Crystal  System  Theory  Remark  Result
surface reaction CH₃CCH_ads → CH₃CC_ads + H_ads on single-crystal Rh(111)  -  harmonic transition-state theory on RPBE//rev-vdW-DF2  -  log10 of the forward rate constant in s⁻¹ (200 °C) 3.8; log10 of the forward rate constant in s⁻¹ (300 °C) 5.6; log10 of the forward rate constant in s⁻¹ (400 °C) 6.8; log10 of the backward rate constant in s⁻¹ (300 °C, per site at unit coverages) 7.4; log10 of the reaction probability per collision from the gas (300 °C) 0.0
SiBrCl₂* → SiCl₂* + Br* on the Si-terminated C54-TiSi₂(111) surface  -  harmonic transition-state theory on optB88-vdW//rev-vdW-DF2  the same calculation in rev-vdW-DF2 missed its lab check on barriers  log10 of the forward rate constant in s⁻¹ (200 °C) 11.2; log10 of the forward rate constant in s⁻¹ (300 °C) 11.4; log10 of the forward rate constant in s⁻¹ (400 °C) 11.6; log10 of the backward rate constant in s⁻¹ (300 °C, per site at unit coverages) 11.0
surface reaction SiClN(C(CH₃)(NCH₃))(CH₃)(ads) → Me-amd(ads) + SiCl(ads) on CoSi(100) (Co/Si termination)  Me-amd: N,N'-dimethylacetamidinate  harmonic transition-state theory on r2SCAN+rVV10//rev-vdW-DF2  the same calculation in rev-vdW-DF2 missed its lab check on barriers; the slab's lower magnetic state isn't used  log10 of the forward rate constant in s⁻¹ (200 °C) 12.3; log10 of the forward rate constant in s⁻¹ (300 °C) 12.4; log10 of the forward rate constant in s⁻¹ (400 °C) 12.4; log10 of the backward rate constant in s⁻¹ (300 °C, per site at unit coverages) 9.3
cyclo[C(CCH₂)CHCH(O)CHCHCH]_ad + O_ad → cyclo[C(CCH)CHCH(O)CHCHCH]_ad + OH_ad on the (111) surface of Mo  -  harmonic transition-state theory on rev-vdW-DF2  this method missed its lab check on barriers  log10 of the forward rate constant in s⁻¹ (200 °C, per site at unit coverages) 4.3; log10 of the forward rate constant in s⁻¹ (300 °C, per site at unit coverages) 5.8; log10 of the forward rate constant in s⁻¹ (400 °C, per site at unit coverages) 6.9; log10 of the backward rate constant in s⁻¹ (300 °C, per site at unit coverages) 7.3
H atom transfer from adsorbed CH₂NH₂ to the Si-terminated Mo₃Si(110) surface, leaving CHNH₂*  -  harmonic transition-state theory on optB88-vdW//rev-vdW-DF2  the same calculation in rev-vdW-DF2 missed its lab check on barriers  log10 of the forward rate constant in s⁻¹ (200 °C) 3.8; log10 of the forward rate constant in s⁻¹ (300 °C) 5.3; log10 of the forward rate constant in s⁻¹ (400 °C) 6.4; log10 of the backward rate constant in s⁻¹ (300 °C, per site at unit coverages) 9.9
reaction Al(N(CH3)2)2(Cp)* → Al(N(CH3)2)(Cp)* + N(CH3)2* on Al-terminated θ-CuAl2(001)  -  harmonic transition-state theory on optB88-vdW//rev-vdW-DF2  the same calculation in rev-vdW-DF2 missed its lab check on barriers  log10 of the forward rate constant in s⁻¹ (200 °C) 7.0; log10 of the forward rate constant in s⁻¹ (300 °C) 8.1; log10 of the forward rate constant in s⁻¹ (400 °C) 8.9; log10 of the backward rate constant in s⁻¹ (300 °C, per site at unit coverages) 6.3; log10 of the reaction probability per collision from the gas (300 °C) 0.0
the reaction CH3NH2* → CH3* + NH2* on Ru(10-11)  -  harmonic transition-state theory on RPBE//rev-vdW-DF2  -  log10 of the forward rate constant in s⁻¹ (200 °C) -5.5; log10 of the forward rate constant in s⁻¹ (300 °C) -2.3; log10 of the forward rate constant in s⁻¹ (400 °C) 0.0; log10 of the backward rate constant in s⁻¹ (300 °C, per site at unit coverages) -7.1; log10 of the reaction probability per collision from the gas (300 °C) -12.9
surface reaction CH₃_ads → CH₂_ads + H_ads on single-crystal Ir(211)  -  harmonic transition-state theory on RPBE//rev-vdW-DF2  -  log10 of the forward rate constant in s⁻¹ (200 °C) 12.0; log10 of the forward rate constant in s⁻¹ (300 °C) 12.2; log10 of the forward rate constant in s⁻¹ (400 °C) 12.4; log10 of the backward rate constant in s⁻¹ (300 °C, per site at unit coverages) 8.1